Computed values

Crystal & Symmetry & Case & Functional & Remark & Result \\
\hline
Cl6InRbSn & P312, no. 149 & (11-20)-oriented surface, 7.0 Å film & r2SCAN & - & CBM depth below vacuum 3.15 eV \\
A-type O3Pm2 & - & neutral native oxygen interstitial, 30-atom cell & RS-DDH & 4f levels left out & calculated widest band gap in the vicinity of the Fermi level 5.643 eV; calculated energy separation between the highest filled and lowest empty states 5.643 eV \\
Ge5Si4Sn3 & Cm, no. 8 & neutral germanium vacancy (site 3 of 5), 36-atom cell, from the pure elements & MACE-MPA-0 (machine-learned potential) & - & E_form 1.39 eV \\
Bi4Cs3Ni2Rb & Amm2, no. 38 & - & r2SCAN & - & volumetric mass density 6.144 g cm⁻³; nearest-neighbor distance averaged over all atoms 3.017 Å; a-axis length 6.731 Å; length of lattice vector b 7.871 Å; length of lattice vector c 14.66 Å; mean Cs–neighbor distance (2 nearest neighbors) 3.728 Å \\
GeHgRb2Se4 & I-42m, no. 121 & (001)-oriented surface, 13.8 Å film & LDA & doubtful: it includes the strain energy of another functional's geometry & γ_surf 0.69 J m⁻² \\
AlAu5Mg & P4/mmm, no. 123 & gold-site indium (12-fold site), 1 in 20 & M06-SX & doubtful & density of electronic states g(E) within roughly 0.4 eV on either side of the Fermi level 0.191 states/eV per atom \\
ZnGeO3 & Pnma & Ga substituting for Ge, 1 in 8 & r2SCAN+D3(BJ)-ATM & - & energy of substitution 1.30 eV \\
BaGe4Ni2SrZn2 & C222, no. 21 & - & r2SCAN & - & density of electronic states g(E) within roughly 0.4 eV on either side of the Fermi level 0.475 states/eV per atom; arithmetic mean of the Voigt and Reuss shear moduli 33.69 GPa; VRH Young's modulus 86.87 GPa; max. Γ phonon freq. (computed cell) 228.8 cm-1; enthalpy of mixing ΔH_mix from the I-4m2 end members SrNiZnGe2 and BaNiZnGe2 8.685 meV/atom; νH 0.289 \\
CNSe2Y4 & P2/m, no. 10 & neutral selenium vacancy (site 2 of 2), 32-atom cell & PBEsol & - & density of electronic states g(E) within roughly 0.4 eV on either side of the Fermi level 0.324 states/eV per atom \\
AsMgPSi & Cc, no. 9 & (010)-oriented surface, 4.1 Å film & r2SCAN & - & γ_surf 0.68 J m⁻² \\
Cd5PbSe2Sn4Te8 & Amm2, no. 38 & - & PET-OMAD-S (machine-learned potential) & - & max. Γ phonon freq. (computed cell) 146.9 cm-1 \\
Au2BaCa & Fm-3m, no. 225 & neutral gold on the calcium site, 32-atom cell, from the pure elements & PBEsol & - & E_form 0.95 eV \\